{"formula": "PtNiAl2", "sg": "#4", "case": "ε_biax = -0.8% in the (010) plane", "xc": "SCAN", "remark": "doubtful", "mean density of states in a window of roughly ±0.2 eV centred on EF [states/eV per atom]": 0.189}
{"formula": "SiGe", "sg": "#156", "case": "external pressure of 4 GPa", "xc": "DFT-HSE06", "calculated lowest direct band-gap energy E_dir [eV]": 1.274}
{"formula": "LaRh2Ge2", "sg": "#139", "xc": "DFT (LDA)", "V/N [Å^3/atom]": 17.9}
{"formula": "Nb2O5", "sg": "#55", "case": "uniaxial strain ε = -0.5% along [010]", "xc": "DFT-PBEsol", "remark": "doubtful: two programs disagree under PBEsol", "reciprocal of the direction-averaged inverse hole effective mass [m_0]": 4.892}
{"formula": "Zn4S3Se", "sg": "#156", "case": "(11-20) biaxial strain, ε∥ = +1.5%, ε⊥ = 0", "xc": "CHGNet 0.3.0 (machine-learned potential)", "total energy per atom referenced to zero strain [meV per atom]": 3.759, "mean in-plane stress σ∥ (positive = tensile) [GPa]": 1.889}
{"formula": "Sr2Cu3O4Br2", "sg": "I4/mmm", "case": "+1% uniaxial strain along [001], other dimensions held", "xc": "vdW-DF", "mean density of states in a window of roughly ±0.4 eV centred on EF [states/eV per atom]": 0.305, "largest atomic spin magnetic moment [μ_B]": 0.000}
{"formula": "Hf2ZrS3Se3", "case": "sheet, +1% uniaxial strain along a shortest lattice vector", "xc": "DFT-PBEsol", "EA [eV]": 5.15}
{"formula": "1T-SnS2", "case": "ε_biax = -1.2% in the (0001) plane", "xc": "LDA (VWN)", "calculated lowest direct band-gap energy E_dir [eV]": 1.701, "expt.": "unstrained SnS2 (CdI2 type, P-3m1): smallest direct gap 2.88 eV (single crystal, forbidden direct transitions, optical absorption)"}
{"formula": "Zn3O2Te", "sg": "#44", "xc": "DFT-PBE", "mass per unit volume [g/cm^3]": 5.943, "average nearest-neighbor distance [Å]": 2.123, "a-axis length [Å]": 3.631, "unit-cell parameter b [Å]": 10.92, "c-axis lattice parameter [Å]": 5.012, "average distance from the Te site to its 4 nearest neighbors [Å]": 2.639}
{"formula": "SnSiS4", "sg": "I-4", "xc": "PET-OMat-S (machine-learned potential)", "formation enthalpy [eV atom⁻¹]": -0.50}
{"formula": "CsCuO", "sg": "#63", "xc": "DFT-PBEsol", "remark": "without LO-TO splitting", "highest-frequency Γ mode without LO–TO splitting [cm⁻¹]": 623}
{"formula": "PbSi4C3Ge2", "sg": "I-4m2", "case": "on the lattice of SnSi4C3Ge2", "xc": "DFT-PBE", "calculated energy gap [eV]": 0.00}